Within PBEsol on r²SCAN+rVV10 geometries, an anatase TiO$_2$ supercell of 8 formula units with 4 Al and 4 Sb substituting for Ti (most stable of the configurations tested, unstressed P2/c structure, axes as in ideal anatase with a ≤ b) (remark: this method missed its lab check) is found to have an optical permittivity along a of 3.62, an optical permittivity along b of 3.62 and an optical permittivity along c of 3.76.

Within PBEsol on r²SCAN+rVV10 geometries, TiO$_2$:Sn (rutile, 1 Sn_Ti in 16 f.u.) (stress-free, space group Fmmm, the ideal rutile cell's axes a ≤ b) (remark: this method missed its lab check) is found to have an optical permittivity along a of 7.10, an optical permittivity along b of 7.10 and an optical permittivity along c of 8.45.

Within DFT (LDA), perovskite SrZrO3 ((110) film at -2% biaxial strain, space group Pnma, pseudocubic axes a ≤ b) (remark: the same calculation in PBEsol on the r2SCAN+rVV10 structure missed its lab check) is found to have an optical permittivity along a of 4.68, an optical permittivity along b of 4.68 and an optical permittivity along c of 4.64.

RP Sr$_2$ZrO$_4$ ((001) film coherently strained by +2% in plane, P42/ncm, undistorted RP cell frame with a ≤ b) was studied in DFT (LDA) (remark: the same calculation in PBEsol on the r2SCAN+rVV10 structure missed its lab check), where its optical permittivity along a equals 4.21, its optical permittivity along b equals 4.21 and its optical permittivity along c equals 4.14.